Relaxed structures from a DFT study of the reaction O-AlCl2* + H2O2 → O-AlCl(OOH)* + HCl (co-reactant's ligand exchange; following O-H* + AlCl3 → O-AlCl2* + HCl; the grafted Al is bonded to one O and one OH of the surface) on α-cristobalite SiO2(101) with 4.9 single silanols per nm²

They can include metastable forms, forms that only their symmetry keeps from distorting, and reference structures, such as a clean host or a free molecule. Many lattices were held, and may come from another functional. Learned potentials proposed many of the starting structures, and made any amorphous part.

A slab (1 Al, 2 Cl, 17 H, 66 O and 32 Si atoms), relaxed in r2SCAN+rVV10 with the first 40 atoms held:
118
Lattice="12.8567 0 0 -2.0524 12.6918 0 0 0 25" pbc="T T F"
H 7.08 2.814 6
H 3.353 5.987 6
H -0.375 9.16 6
H 8.755 12.333 6
H 1.73 0.184 6.474
H 10.859 3.357 6.474
H 7.132 6.53 6.474
H 3.405 9.703 6.474
O 5.86 1.102 7.332
O 2.133 4.275 7.332
O 11.262 7.448 7.332
O 7.535 10.621 7.332
Si 6.589 2.542 7.355
Si 2.862 5.715 7.355
Si -0.866 8.888 7.355
Si 8.264 12.061 7.355
Si 2.254 0.294 7.843
O 9.266 0.518 7.774
Si 11.383 3.467 7.843
O 5.539 3.691 7.774
Si 7.656 6.64 7.843
O 1.812 6.864 7.774
Si 3.929 9.813 7.843
O 10.942 10.037 7.774
O 0 2.816 7.898
O 9.129 5.989 7.898
O 5.402 9.162 7.898
O 1.675 12.335 7.898
Si 5.232 0.017 8.345
O 2.383 1.84 8.29
Si 1.505 3.19 8.345
O 11.512 5.013 8.29
Si 10.634 6.363 8.345
O 7.785 8.186 8.29
Si 6.907 9.536 8.345
O 4.058 11.358 8.29
O 7.806 2.577 8.414
O 4.078 5.75 8.414
O 0.351 8.923 8.414
O 9.48 12.096 8.414
Si 1.645 8.063 8.846
Si 9.105 1.717 8.859
O 10.408 2.672 8.868
Si 5.378 4.896 8.855
O 6.683 5.848 8.866
O 2.954 9.014 8.868
Si 10.785 11.238 8.856
O -0.775 12.201 8.863
O 5.231 0.667 9.824
O 1.528 3.833 9.821
O 10.641 7 9.827
O 6.964 10.173 9.825
O 1.398 7.452 10.318
O 8.903 1.146 10.364
O 5.182 4.36 10.368
O 10.642 10.659 10.357
O 0.042 2.173 11.217
O 5.506 8.48 11.194
O 1.732 11.693 11.243
Si 4.554 0.421 11.267
Si 0.836 3.585 11.251
O 9.227 5.32 11.266
Si 9.989 6.754 11.28
Si 6.305 9.888 11.262
O 3.567 1.637 11.643
O -0.182 4.793 11.577
O 8.963 7.952 11.626
O 5.256 11.086 11.58
Si 1.908 7.661 11.836
Si 9.381 1.336 11.904
Si 5.65 4.562 11.907
Si -1.749 10.885 11.898
O 3.383 7.017 11.998
O 10.857 0.741 12.14
O 7.119 3.945 12.138
O 2.066 9.224 12.185
O -0.284 10.284 12.203
O -1.653 12.46 12.249
O 9.46 2.893 12.315
O 5.756 6.119 12.342
Si 4.893 7.484 12.315
O 5.756 0.424 12.366
Si 12.407 1.131 12.367
O 1.985 3.603 12.387
Si 8.667 4.299 12.403
O 11.162 6.788 12.392
O 7.43 9.903 12.418
Si 1.286 10.629 12.402
Si -0.391 5.902 12.744
Si 5.004 12.235 12.674
O 8.342 0.495 12.846
Si 3.321 2.781 12.773
O 4.596 3.773 12.843
O 0.894 6.884 12.829
Si 8.791 9.083 12.786
O 10.021 10.127 12.817
O 5.028 8.35 13.692
O -0.227 1.832 13.823
O 1.718 11.234 13.814
O 8.853 4.989 13.865
H 4.986 10.5 14.13
O 4.581 11.389 14.075
H 0.653 1.721 14.211
O 2.976 2.14 14.22
H 9.76 5.051 14.199
O -0.728 5.167 14.155
O 8.681 8.412 14.25
H -0.392 4.272 14.285
H 8.381 7.499 14.306
H 4.534 8.113 14.486
H 3.693 1.685 14.692
Al 2.851 11.357 15.092
Cl 5.282 0.674 15.857
Cl 3.548 9.614 16.186
O 1.294 11.195 16.448
H 3.23 0.363 16.713
O 0.493 12.355 16.781
H 1.563 10.842 17.312

A slab (1 Al, 2 Cl, 17 H, 66 O and 32 Si atoms), relaxed in r2SCAN+rVV10 with the first 40 atoms held:
118
Lattice="12.8567 0 0 -2.0524 12.6918 0 0 0 25" pbc="T T F"
H 7.08 2.814 6
H 3.353 5.987 6
H -0.375 9.16 6
H 8.755 12.333 6
H 1.73 0.184 6.474
H 10.859 3.357 6.474
H 7.132 6.53 6.474
H 3.405 9.703 6.474
O 5.86 1.102 7.332
O 2.133 4.275 7.332
O 11.262 7.448 7.332
O 7.535 10.621 7.332
Si 6.589 2.542 7.355
Si 2.862 5.715 7.355
Si -0.866 8.888 7.355
Si 8.264 12.061 7.355
Si 2.254 0.294 7.843
O 9.266 0.518 7.774
Si 11.383 3.467 7.843
O 5.539 3.691 7.774
Si 7.656 6.64 7.843
O 1.812 6.864 7.774
Si 3.929 9.813 7.843
O 10.942 10.037 7.774
O 0 2.816 7.898
O 9.129 5.989 7.898
O 5.402 9.162 7.898
O 1.675 12.335 7.898
Si 5.232 0.017 8.345
O 2.383 1.84 8.29
Si 1.505 3.19 8.345
O 11.512 5.013 8.29
Si 10.634 6.363 8.345
O 7.785 8.186 8.29
Si 6.907 9.536 8.345
O 4.058 11.358 8.29
O 7.806 2.577 8.414
O 4.078 5.75 8.414
O 0.351 8.923 8.414
O 9.48 12.096 8.414
Si 1.644 8.063 8.847
Si 9.106 1.719 8.858
O 10.409 2.673 8.869
Si 5.378 4.896 8.861
O 6.683 5.848 8.865
O 2.954 9.015 8.868
Si 10.784 11.237 8.855
O -0.775 12.199 8.863
O 5.228 0.651 9.835
O 1.519 3.843 9.815
O 10.635 7.004 9.824
O 6.989 10.164 9.826
O 1.39 7.461 10.319
O 8.913 1.148 10.365
O 5.184 4.377 10.382
O 10.628 10.652 10.35
O 0.049 2.179 11.219
Si 0.83 3.598 11.248
O 5.499 8.482 11.194
Si 4.542 0.413 11.275
O 9.213 5.326 11.259
Si 9.977 6.76 11.274
Si 6.313 9.876 11.251
O 1.703 11.695 11.26
O 5.265 11.089 11.525
O -0.195 4.798 11.58
O 8.949 7.959 11.619
O 3.578 1.64 11.663
Si 1.901 7.663 11.839
Si 9.391 1.348 11.904
Si 5.639 4.58 11.928
Si 11.084 10.882 11.892
O 3.378 7.027 11.98
O 10.865 0.761 12.161
O 7.11 3.968 12.162
O 2.053 9.23 12.192
O -0.315 10.262 12.198
O -1.656 12.457 12.23
O 9.445 2.902 12.316
Si 4.877 7.502 12.328
O 5.743 0.377 12.386
Si 12.422 1.138 12.374
O 1.991 3.627 12.368
Si 8.662 4.315 12.409
O 5.738 6.135 12.376
O 11.145 6.796 12.388
O 7.41 9.901 12.43
Si 1.247 10.619 12.404
Si 5.028 12.221 12.629
Si -0.407 5.912 12.743
O 8.345 0.492 12.833
Si 3.31 2.793 12.784
O 0.879 6.89 12.821
Si 8.776 9.078 12.791
O 9.993 10.138 12.816
O 4.592 3.774 12.859
O 4.97 8.388 13.703
O -0.186 1.821 13.83
O 1.648 11.223 13.834
O 8.878 5.01 13.864
H 4.971 10.395 14.027
O 4.619 11.318 14.018
H 0.723 1.78 14.167
O 2.9 2.154 14.213
H 9.789 5.044 14.193
O -0.767 5.189 14.155
O 8.666 8.399 14.247
H 8.457 7.46 14.303
H -0.353 4.341 14.35
H 4.529 7.98 14.478
H 3.558 1.682 14.749
Al 2.963 11.435 14.9
Cl 2.972 7.2 15.756
Cl 5.096 0.602 15.909
H 2.892 8.563 15.874
O 3.02 10.04 15.992
O 4.34 10.2 16.612
H 4.086 10.338 17.536

A slab (1 Al, 2 Cl, 17 H, 66 O and 32 Si atoms), relaxed in r2SCAN+rVV10 with the first 40 atoms held:
118
Lattice="12.8567 0 0 -2.0524 12.6918 0 0 0 25" pbc="T T F"
H 7.08 2.814 6
H 3.353 5.987 6
H -0.375 9.16 6
H 8.755 12.333 6
H 1.73 0.184 6.474
H 10.859 3.357 6.474
H 7.132 6.53 6.474
H 3.405 9.703 6.474
O 5.86 1.102 7.332
O 2.133 4.275 7.332
O 11.262 7.448 7.332
O 7.535 10.621 7.332
Si 6.589 2.542 7.355
Si 2.862 5.715 7.355
Si -0.866 8.888 7.355
Si 8.264 12.061 7.355
Si 2.254 0.294 7.843
O 9.266 0.518 7.774
Si 11.383 3.467 7.843
O 5.539 3.691 7.774
Si 7.656 6.64 7.843
O 1.812 6.864 7.774
Si 3.929 9.813 7.843
O 10.942 10.037 7.774
O 0 2.816 7.898
O 9.129 5.989 7.898
O 5.402 9.162 7.898
O 1.675 12.335 7.898
Si 5.232 0.017 8.345
O 2.383 1.84 8.29
Si 1.505 3.19 8.345
O 11.512 5.013 8.29
Si 10.634 6.363 8.345
O 7.785 8.186 8.29
Si 6.907 9.536 8.345
O 4.058 11.358 8.29
O 7.806 2.577 8.414
O 4.078 5.75 8.414
O 0.351 8.923 8.414
O 9.48 12.096 8.414
Si 1.647 8.062 8.847
Si 9.107 1.721 8.854
O 10.409 2.675 8.867
Si 5.377 4.892 8.855
O 6.68 5.849 8.865
O 2.954 9.016 8.869
Si 10.786 11.238 8.857
O -0.775 12.2 8.863
O 5.235 0.669 9.824
O 1.532 3.847 9.813
O 10.639 7.015 9.823
O 6.925 10.169 9.829
O 1.41 7.448 10.319
O 8.924 1.154 10.361
O 5.187 4.321 10.355
O 10.643 10.66 10.361
O 0.087 2.167 11.214
Si 0.856 3.592 11.25
O 9.207 5.34 11.237
O 1.752 11.683 11.236
Si 4.557 0.421 11.266
Si 9.988 6.759 11.273
O 5.501 8.504 11.283
Si 6.282 9.918 11.282
O 3.555 1.623 11.648
O -0.178 4.787 11.579
O 8.965 7.955 11.649
O 5.255 11.13 11.611
Si 1.922 7.649 11.839
Si 9.423 1.371 11.889
Si 5.666 4.529 11.89
Si -1.732 10.882 11.899
O 3.394 7.008 12.018
O 10.89 0.76 12.136
O 7.139 3.913 12.12
O 2.083 9.213 12.186
O -0.266 10.277 12.196
O 9.516 2.93 12.284
O 5.786 6.092 12.28
O -1.637 12.452 12.257
O 5.75 0.439 12.376
Si 12.442 1.138 12.371
O 2.016 3.631 12.371
Si 8.678 4.31 12.38
O 11.158 6.781 12.388
Si 4.909 7.444 12.366
O 7.458 9.983 12.39
Si 1.304 10.619 12.393
Si -0.391 5.898 12.742
Si 5.035 12.304 12.688
O 8.369 0.564 12.836
Si 3.327 2.774 12.779
O 4.622 3.742 12.841
O 0.892 6.883 12.825
Si 8.781 9.117 12.763
O 10.053 10.105 12.83
O -0.184 1.842 13.821
O 8.873 5.013 13.836
O 5.086 8.132 13.822
O 1.743 11.23 13.804
H 0.715 1.784 14.181
O 2.922 2.144 14.211
H 9.771 4.993 14.198
O -0.743 5.169 14.153
O 8.481 8.486 14.235
O 4.682 11.57 14.151
H -0.377 4.289 14.308
H 8.495 7.526 14.33
H 4.344 8.259 14.428
H 5.474 11.03 14.593
H 3.548 1.632 14.749
H 7.01 9.563 14.911
Al 3.01 11.393 14.94
O 6.628 10.417 15.214
Cl 4.832 0.435 16.136
Cl 3.302 9.589 16.078
O 6.426 10.219 16.631
H 5.504 9.892 16.651

A slab (1 Al, 2 Cl, 17 H, 66 O and 32 Si atoms), relaxed in r2SCAN+rVV10 with the first 40 atoms held:
118
Lattice="12.8567 0 0 -2.0524 12.6918 0 0 0 25" pbc="T T F"
H 7.08 2.814 6
H 3.353 5.987 6
H -0.375 9.16 6
H 8.755 12.333 6
H 1.73 0.184 6.474
H 10.859 3.357 6.474
H 7.132 6.53 6.474
H 3.405 9.703 6.474
O 5.86 1.102 7.332
O 2.133 4.275 7.332
O 11.262 7.448 7.332
O 7.535 10.621 7.332
Si 6.589 2.542 7.355
Si 2.862 5.715 7.355
Si -0.866 8.888 7.355
Si 8.264 12.061 7.355
Si 2.254 0.294 7.843
O 9.266 0.518 7.774
Si 11.383 3.467 7.843
O 5.539 3.691 7.774
Si 7.656 6.64 7.843
O 1.812 6.864 7.774
Si 3.929 9.813 7.843
O 10.942 10.037 7.774
O 0 2.816 7.898
O 9.129 5.989 7.898
O 5.402 9.162 7.898
O 1.675 12.335 7.898
Si 5.232 0.017 8.345
O 2.383 1.84 8.29
Si 1.505 3.19 8.345
O 11.512 5.013 8.29
Si 10.634 6.363 8.345
O 7.785 8.186 8.29
Si 6.907 9.536 8.345
O 4.058 11.358 8.29
O 7.806 2.577 8.414
O 4.078 5.75 8.414
O 0.351 8.923 8.414
O 9.48 12.096 8.414
Si 1.642 8.061 8.846
Si 9.107 1.719 8.856
O 10.408 2.674 8.868
Si 5.377 4.894 8.86
O 6.683 5.847 8.865
O 2.954 9.012 8.869
Si 10.788 11.238 8.854
O -0.775 12.202 8.863
O 5.243 0.654 9.834
O 1.529 3.857 9.806
O 10.638 7.006 9.828
O 6.943 10.173 9.826
O 1.355 7.452 10.308
O 8.925 1.145 10.363
O 5.196 4.348 10.373
O 10.658 10.654 10.357
O 0.1 2.154 11.198
Si 0.86 3.585 11.24
O 5.542 8.448 11.217
O 1.773 11.657 11.25
Si 4.58 0.392 11.282
O 9.253 5.306 11.262
Si 10.018 6.734 11.288
Si 6.294 9.873 11.267
O -0.185 4.764 11.586
O 5.249 11.062 11.618
O 3.583 1.594 11.674
O 8.982 7.916 11.683
O 3.408 6.975 11.849
Si 1.933 7.625 11.808
Si 9.429 1.334 11.893
Si 5.668 4.533 11.916
Si -1.706 10.879 11.89
O 10.906 0.743 12.128
O 7.148 3.928 12.135
O 2.091 9.183 12.179
O -0.25 10.267 12.204
O -1.615 12.449 12.249
O 9.497 2.887 12.315
O 2.034 3.629 12.342
Si 4.883 7.437 12.317
O 5.778 0.384 12.394
Si 12.458 1.13 12.36
Si 8.694 4.287 12.402
O 5.77 6.085 12.363
O 11.196 6.782 12.393
O 7.466 9.949 12.383
Si 1.327 10.59 12.406
Si -0.362 5.883 12.748
Si 5.054 12.233 12.697
O 8.398 0.484 12.835
Si 3.328 2.764 12.779
O 0.94 6.841 12.821
Si 8.806 9.112 12.753
O 10.066 10.11 12.814
O 4.632 3.718 12.853
O 4.798 8.239 13.703
O -0.167 1.838 13.808
O 1.761 11.198 13.821
O 8.904 4.985 13.858
H 0.742 1.806 14.149
O 2.87 2.158 14.206
H 9.808 4.963 14.206
O -0.724 5.163 14.161
O 4.696 11.485 14.167
H -0.354 4.287 14.324
O 8.521 8.547 14.261
H 8.592 7.601 14.432
H 5.289 8.106 14.535
H 5.382 10.856 14.573
H 3.502 1.662 14.757
H 7.264 9.592 15.005
Al 2.997 11.455 14.973
O 6.478 9.993 15.446
Cl 4.968 0.668 15.923
O 5.955 8.769 16.046
H 5.107 9.117 16.404
Cl 3.13 9.917 16.442

A slab (1 Al, 2 Cl, 17 H, 66 O and 32 Si atoms), relaxed in r2SCAN+rVV10 with the first 40 atoms held:
118
Lattice="12.8567 0 0 -2.0524 12.6918 0 0 0 25" pbc="T T F"
H 7.08 2.814 6
H 3.353 5.987 6
H -0.375 9.16 6
H 8.755 12.333 6
H 1.73 0.184 6.474
H 10.859 3.357 6.474
H 7.132 6.53 6.474
H 3.405 9.703 6.474
O 5.86 1.102 7.332
O 2.133 4.275 7.332
O 11.262 7.448 7.332
O 7.535 10.621 7.332
Si 6.589 2.542 7.355
Si 2.862 5.715 7.355
Si -0.866 8.888 7.355
Si 8.264 12.061 7.355
Si 2.254 0.294 7.843
O 9.266 0.518 7.774
Si 11.383 3.467 7.843
O 5.539 3.691 7.774
Si 7.656 6.64 7.843
O 1.812 6.864 7.774
Si 3.929 9.813 7.843
O 10.942 10.037 7.774
O 0 2.816 7.898
O 9.129 5.989 7.898
O 5.402 9.162 7.898
O 1.675 12.335 7.898
Si 5.232 0.017 8.345
O 2.383 1.84 8.29
Si 1.505 3.19 8.345
O 11.512 5.013 8.29
Si 10.634 6.363 8.345
O 7.785 8.186 8.29
Si 6.907 9.536 8.345
O 4.058 11.358 8.29
O 7.806 2.577 8.414
O 4.078 5.75 8.414
O 0.351 8.923 8.414
O 9.48 12.096 8.414
Si 1.648 8.063 8.847
Si 9.107 1.72 8.854
O 10.409 2.675 8.867
Si 5.377 4.893 8.857
O 6.681 5.848 8.865
O 2.954 9.018 8.868
Si 10.786 11.238 8.855
O -0.775 12.2 8.864
O 5.237 0.681 9.818
O 1.524 3.838 9.818
O 10.634 7.011 9.825
O 6.92 10.182 9.822
O 1.427 7.449 10.322
O 8.933 1.148 10.363
O 5.185 4.332 10.36
O 10.639 10.651 10.354
O 0.053 2.188 11.237
O 1.75 11.697 11.219
Si 4.554 0.434 11.257
Si 0.847 3.602 11.258
O 9.214 5.336 11.255
Si 9.989 6.76 11.279
O 5.538 8.493 11.285
Si 6.286 9.922 11.276
O 3.552 1.634 11.64
O -0.169 4.813 11.584
O 8.962 7.958 11.649
O 5.236 11.113 11.613
Si 1.937 7.669 11.841
Si 9.421 1.36 11.895
Si 5.661 4.534 11.898
Si -1.724 10.881 11.886
O 3.409 7.032 12.038
O 7.134 3.913 12.123
O 10.884 0.746 12.177
O 2.097 9.236 12.169
O -0.26 10.279 12.179
O -1.634 12.456 12.226
O 9.498 2.916 12.297
O 5.786 6.092 12.304
O 5.755 0.456 12.361
Si 12.443 1.135 12.385
O 2.008 3.629 12.379
Si 8.672 4.305 12.392
O 11.161 6.798 12.39
Si 4.927 7.457 12.385
O 7.485 10.026 12.361
Si 1.308 10.634 12.381
Si -0.381 5.926 12.746
Si 5.013 12.29 12.687
O 8.382 0.516 12.835
Si 3.322 2.774 12.781
O 4.615 3.744 12.845
O 0.901 6.912 12.827
Si 8.788 9.129 12.754
O 10.063 10.11 12.827
O -0.169 1.8 13.846
O 5.127 8.172 13.823
O 1.736 11.257 13.786
O 8.859 5 13.851
H 7.678 11.65 14.139
H 0.737 1.754 14.19
O 2.919 2.132 14.208
H 9.756 5 14.214
O -0.736 5.21 14.161
O 8.462 8.514 14.227
O 4.662 11.569 14.151
H 8.41 7.555 14.322
H -0.302 4.377 14.377
H 4.411 8.311 14.461
H 5.453 11.033 14.592
H 3.542 1.61 14.743
H 7.037 9.595 14.878
Al 2.987 11.356 14.955
O 7.739 11.373 15.071
O 6.64 10.441 15.193
Cl 3.268 9.539 16.027
Cl 4.803 0.411 16.14

A slab (1 Al, 2 Cl, 17 H, 66 O and 32 Si atoms), relaxed in r2SCAN+rVV10 with the first 40 atoms held:
118
Lattice="12.8567 0 0 -2.0524 12.6918 0 0 0 25" pbc="T T F"
H 7.08 2.814 6
H 3.353 5.987 6
H -0.375 9.16 6
H 8.755 12.333 6
H 1.73 0.184 6.474
H 10.859 3.357 6.474
H 7.132 6.53 6.474
H 3.405 9.703 6.474
O 5.86 1.102 7.332
O 2.133 4.275 7.332
O 11.262 7.448 7.332
O 7.535 10.621 7.332
Si 6.589 2.542 7.355
Si 2.862 5.715 7.355
Si -0.866 8.888 7.355
Si 8.264 12.061 7.355
Si 2.254 0.294 7.843
O 9.266 0.518 7.774
Si 11.383 3.467 7.843
O 5.539 3.691 7.774
Si 7.656 6.64 7.843
O 1.812 6.864 7.774
Si 3.929 9.813 7.843
O 10.942 10.037 7.774
O 0 2.816 7.898
O 9.129 5.989 7.898
O 5.402 9.162 7.898
O 1.675 12.335 7.898
Si 5.232 0.017 8.345
O 2.383 1.84 8.29
Si 1.505 3.19 8.345
O 11.512 5.013 8.29
Si 10.634 6.363 8.345
O 7.785 8.186 8.29
Si 6.907 9.536 8.345
O 4.058 11.358 8.29
O 7.806 2.577 8.414
O 4.078 5.75 8.414
O 0.351 8.923 8.414
O 9.48 12.096 8.414
Si 1.648 8.063 8.847
Si 9.107 1.72 8.856
O 10.409 2.675 8.867
Si 5.378 4.893 8.855
O 6.681 5.849 8.866
O 2.954 9.017 8.869
Si 10.785 11.237 8.857
O -0.775 12.199 8.864
O 5.238 0.672 9.823
O 1.528 3.846 9.815
O 10.646 7.014 9.822
O 6.919 10.172 9.826
O 1.419 7.45 10.322
O 8.929 1.155 10.365
O 5.186 4.329 10.358
O 10.631 10.656 10.358
O 0.074 2.177 11.223
O 9.202 5.344 11.233
O 1.736 11.694 11.218
Si 4.553 0.425 11.262
Si 0.851 3.599 11.252
Si 9.985 6.764 11.268
O 5.488 8.507 11.279
Si 6.275 9.918 11.278
O 3.556 1.633 11.641
O -0.176 4.801 11.581
O 8.965 7.965 11.629
O 5.251 11.13 11.614
Si 1.919 7.665 11.844
Si 9.415 1.374 11.899
Si 5.66 4.539 11.895
Si -1.743 10.88 11.894
O 3.387 7.023 12.048
O 7.133 3.925 12.13
O 10.882 0.769 12.161
O 2.079 9.232 12.178
O -0.277 10.276 12.183
O -1.648 12.452 12.246
O 9.505 2.935 12.29
O 5.779 6.101 12.289
O 5.741 0.434 12.378
Si 12.438 1.14 12.378
O 2.012 3.635 12.373
Si 8.674 4.318 12.38
O 11.147 6.785 12.391
Si 4.906 7.456 12.377
O 7.453 9.974 12.38
Si 1.29 10.633 12.38
Si -0.395 5.912 12.742
Si 5.026 12.3 12.694
O 8.354 0.57 12.838
Si 3.324 2.778 12.776
O 4.615 3.75 12.844
O 0.881 6.905 12.827
Si 8.776 9.116 12.757
O 10.048 10.103 12.834
O -0.163 1.83 13.831
O 8.876 5.031 13.832
O 5.106 8.149 13.83
O 1.715 11.26 13.785
H 0.75 1.795 14.158
O 2.917 2.141 14.206
H 9.779 5.017 14.184
O -0.748 5.187 14.155
O 8.476 8.439 14.212
O 4.66 11.558 14.152
H -0.35 4.327 14.335
H 8.488 7.474 14.258
H 4.368 8.306 14.439
H 5.402 10.966 14.581
H 3.54 1.615 14.736
H 6.832 9.407 14.793
Al 2.976 11.363 14.939
O 7.609 11.119 15.145
O 6.491 10.203 15.261
Cl 3.233 9.545 16.02
H 7.977 11.056 16.039
Cl 4.809 0.415 16.135

A slab (1 Al, 1 Cl, 16 H, 66 O and 32 Si atoms), relaxed in r2SCAN+rVV10 with the first 40 atoms held:
116
Lattice="12.8567 0 0 -2.0524 12.6918 0 0 0 25" pbc="T T F"
H 7.08 2.814 6
H 3.353 5.987 6
H -0.375 9.16 6
H 8.755 12.333 6
H 1.73 0.184 6.474
H 10.859 3.357 6.474
H 7.132 6.53 6.474
H 3.405 9.703 6.474
O 5.86 1.102 7.332
O 2.133 4.275 7.332
O 11.262 7.448 7.332
O 7.535 10.621 7.332
Si 6.589 2.542 7.355
Si 2.862 5.715 7.355
Si -0.866 8.888 7.355
Si 8.264 12.061 7.355
Si 2.254 0.294 7.843
O 9.266 0.518 7.774
Si 11.383 3.467 7.843
O 5.539 3.691 7.774
Si 7.656 6.64 7.843
O 1.812 6.864 7.774
Si 3.929 9.813 7.843
O 10.942 10.037 7.774
O 0 2.816 7.898
O 9.129 5.989 7.898
O 5.402 9.162 7.898
O 1.675 12.335 7.898
Si 5.232 0.017 8.345
O 2.383 1.84 8.29
Si 1.505 3.19 8.345
O 11.512 5.013 8.29
Si 10.634 6.363 8.345
O 7.785 8.186 8.29
Si 6.907 9.536 8.345
O 4.058 11.358 8.29
O 7.806 2.577 8.414
O 4.078 5.75 8.414
O 0.351 8.923 8.414
O 9.48 12.096 8.414
Si 5.378 4.889 8.847
Si 9.107 1.72 8.855
O 10.407 2.677 8.865
O 6.676 5.852 8.866
Si 1.655 8.063 8.854
O 2.954 9.024 8.865
Si 10.783 11.238 8.857
O -0.775 12.197 8.864
O 5.212 0.699 9.806
O 1.513 3.857 9.81
O 10.658 7.02 9.817
O 6.889 10.18 9.829
O 5.194 4.27 10.328
O 1.511 7.453 10.346
O 8.931 1.148 10.358
O 10.609 10.663 10.36
O 9.135 5.424 11.234
Si 9.957 6.819 11.25
Si 4.53 0.51 11.254
O 0.044 2.235 11.251
Si 0.828 3.654 11.251
O 5.384 8.638 11.34
Si 6.224 10.027 11.285
O 1.695 11.786 11.26
O 8.961 8.058 11.545
O 3.529 1.729 11.602
O -0.188 4.875 11.557
O 5.248 11.267 11.617
Si 9.403 1.417 11.889
Si 5.66 4.538 11.854
Si 1.925 7.74 11.889
Si 11.08 10.91 11.896
O 5.783 6.133 12.099
O 10.862 0.803 12.179
O 9.528 2.996 12.2
O 7.126 3.947 12.157
O 2.052 9.319 12.151
O -0.312 10.311 12.187
O -1.679 12.485 12.227
O 5.729 0.578 12.341
O 3.387 7.141 12.268
Si 12.418 1.177 12.391
O 1.987 3.715 12.374
Si 8.672 4.352 12.368
O 11.1 6.834 12.396
Si 4.95 7.476 12.375
O 7.402 10.025 12.395
Si 1.246 10.704 12.397
Si -0.421 5.977 12.727
Si 8.729 9.157 12.713
Si 4.987 12.412 12.743
Si 3.301 2.849 12.761
O 4.592 3.83 12.835
O 0.839 6.989 12.824
O 10.006 10.135 12.841
O 8.33 0.683 12.856
O 8.916 5.014 13.836
O 1.628 11.297 13.827
O -0.175 1.839 13.853
O 5.382 7.956 13.905
O -0.77 5.241 14.137
H 6.351 7.921 14.051
O 8.328 8.385 14.103
H 0.74 1.807 14.175
O 2.896 2.199 14.183
H 9.823 4.96 14.171
O 4.594 11.726 14.157
H -0.317 4.416 14.347
H 8.841 7.606 14.348
H 3.508 1.682 14.736
H 4.949 8.978 14.937
H 5.069 10.623 14.921
Al 2.963 11.519 14.882
O 4.858 9.794 15.557
O 3.401 9.949 15.672
Cl 4.624 0.445 16.203

A slab (1 Al, 1 Cl, 16 H, 66 O and 32 Si atoms), relaxed in r2SCAN+rVV10 with the first 40 atoms held:
116
Lattice="12.8567 0 0 -2.0524 12.6918 0 0 0 25" pbc="T T F"
H 7.08 2.814 6
H 3.353 5.987 6
H -0.375 9.16 6
H 8.755 12.333 6
H 1.73 0.184 6.474
H 10.859 3.357 6.474
H 7.132 6.53 6.474
H 3.405 9.703 6.474
O 5.86 1.102 7.332
O 2.133 4.275 7.332
O 11.262 7.448 7.332
O 7.535 10.621 7.332
Si 6.589 2.542 7.355
Si 2.862 5.715 7.355
Si -0.866 8.888 7.355
Si 8.264 12.061 7.355
Si 2.254 0.294 7.843
O 9.266 0.518 7.774
Si 11.383 3.467 7.843
O 5.539 3.691 7.774
Si 7.656 6.64 7.843
O 1.812 6.864 7.774
Si 3.929 9.813 7.843
O 10.942 10.037 7.774
O 0 2.816 7.898
O 9.129 5.989 7.898
O 5.402 9.162 7.898
O 1.675 12.335 7.898
Si 5.232 0.017 8.345
O 2.383 1.84 8.29
Si 1.505 3.19 8.345
O 11.512 5.013 8.29
Si 10.634 6.363 8.345
O 7.785 8.186 8.29
Si 6.907 9.536 8.345
O 4.058 11.358 8.29
O 7.806 2.577 8.414
O 4.078 5.75 8.414
O 0.351 8.923 8.414
O 9.48 12.096 8.414
Si 1.645 8.061 8.845
Si 9.107 1.72 8.856
O 10.409 2.673 8.867
Si 5.378 4.897 8.856
O 6.683 5.849 8.864
O 2.953 9.014 8.869
Si 10.784 11.237 8.854
O -0.775 12.198 8.863
O 5.235 0.665 9.825
O 1.538 3.828 9.825
O 10.65 7.01 9.822
O 6.945 10.165 9.832
O 1.395 7.433 10.309
O 8.92 1.152 10.365
O 5.188 4.366 10.371
O 10.62 10.655 10.35
O 0.065 2.167 11.226
O 9.217 5.332 11.237
O 5.488 8.496 11.24
O 1.733 11.695 11.245
Si 4.546 0.426 11.262
Si 0.857 3.581 11.262
Si 9.99 6.76 11.268
Si 6.302 9.894 11.281
O 3.563 1.644 11.632
O -0.167 4.788 11.582
O 8.965 7.959 11.617
O 5.267 11.106 11.609
Si 1.907 7.649 11.824
Si 9.408 1.364 11.898
Si 5.652 4.568 11.912
Si -1.754 10.871 11.886
O 3.378 7 11.995
O 7.127 3.956 12.139
O 2.072 9.216 12.144
O 10.875 0.758 12.154
O -0.29 10.252 12.153
O -1.645 12.444 12.24
O 9.483 2.922 12.299
Si 4.877 7.481 12.346
O 5.748 0.442 12.366
Si 12.434 1.125 12.375
O 1.998 3.598 12.406
Si 8.674 4.319 12.387
O 5.754 6.123 12.357
O 11.156 6.778 12.386
O 7.437 9.913 12.425
Si 1.273 10.607 12.377
Si -0.392 5.9 12.741
Si 5.02 12.285 12.664
O 8.352 0.545 12.841
Si 3.335 2.768 12.792
O 4.607 3.767 12.844
O 0.887 6.892 12.827
Si 8.792 9.078 12.786
O 10.025 10.119 12.822
O 4.973 8.331 13.735
O -0.183 1.809 13.835
O 8.878 5.023 13.842
O 1.66 11.181 13.809
O 4.59 11.525 14.113
H 0.712 1.727 14.196
O 3.02 2.105 14.227
H 9.785 5.05 14.18
O -0.739 5.169 14.153
O 8.662 8.39 14.24
H -0.373 4.289 14.301
H 8.476 7.445 14.276
H 5.047 10.684 14.299
H 4.489 8.06 14.522
H 3.718 1.595 14.691
Al 2.85 11.505 14.989
O 4.871 0.504 15.544
Cl 3.397 9.904 16.295
O 1.674 12.55 16.28
H 2.006 12.565 17.191
